Computed values

bare Cu(111), ordered monolayer of the amine C8H19N (R-NH2 → RNH2*, R = octyl), 5.21 molecules per nm², 2 per cell
functional: optB88-vdW on rev-vdW-DF2 geometries
remark: not checked against measurements; noisy by about 0.05 eV
bare-substrate work function: 5.08 eV

clean Mo(110) single-crystal surface, ordered monolayer of the sulfonic acid C18H38O3S (R-SO3H → RSO3* + ½ H2, R = octadecyl), surface density 4.09 molecules per nm², 2 in each cell
functional: optB88-vdW on rev-vdW-DF2 geometries
remark: not checked against measurements; noisy by about 0.05 eV
bare-substrate work function: 4.85 eV

clean W(110) single-crystal surface, ordered monolayer of the thiol C7H8S (R-SH → RS* + ½ H2, R = benzyl), surface density 4.04 molecules per nm², 2 in each cell
functional: optB88-vdW on rev-vdW-DF2 geometries
remark: not checked against measurements; noisy by about 0.05 eV
bare-substrate work function: 5.07 eV